{"formula": "the reaction CHCOH* → CCOH* + H* on Ru(10-15)", "xc": "RPBE//rev-vdW-DF2", "remark": "not checked against measurements", "energy change of the surface reaction, each species adsorbed on its own [eV]": -0.51}
{"formula": "ZnO", "sg": "P63mc", "case": "wurtzite structure, in shear on (11-20) along [0001], other stresses relaxed", "xc": "r2SCAN", "τ_true(γ = 1.4%) [GPa]": 0.55, "τ_true(γ = 3.5%) [GPa]": 1.35, "τ_true(γ = 7%) [GPa]": 2.67, "τ_true(γ = 10.5%) [GPa]": 3.99, "τ_true(γ = 14%) [GPa]": 5.33, "τ_true(γ = 17.5%) [GPa]": 6.66}
{"formula": "bond scission of adsorbed Mo(C2H5)F3 that gives Mo(C2H5)F2* and F* on molybdenum (110)", "xc": "r2SCAN+rVV10//rev-vdW-DF2", "remark": "this method puts whole depositions too far uphill", "energy change of the surface reaction, each species adsorbed on its own [eV]": -0.01}
{"formula": "amorphous indium-gallium oxide (1:2 In:Ga)", "case": "In atom (neighbours O at 2.09, 2.09, 2.13, 2.16 and 2.21 Å; nearest metal Ga at 3.11 Å; 3.81 Å from the defect) at an O vacancy (charge +1; the missing O was bonded to 4 In; nearest metals In at 2.2 Å, In at 2.3 Å, In at 2.3 Å, Ga at 3.3 Å and Ga at 3.6 Å)", "xc": "r2SCAN", "remark": "not checked against measurements; a learned potential made the glass; it may ionize in a larger cell; this method's Ga and In couplings were 30 to 70% too small in two measured radicals; the isotropic part lacks core polarization; this form is never the stable one in HSE06", "¹¹⁵In Fermi contact hyperfine coupling [MHz]": 133, "principal hyperfine parameter Aii of ¹¹⁵In (smallest in magnitude) [MHz]": 131, "¹¹⁵In A-tensor principal value (middle by absolute value) [MHz]": 132, "¹¹⁵In HFCC (largest-magnitude principal component) [MHz]": 135}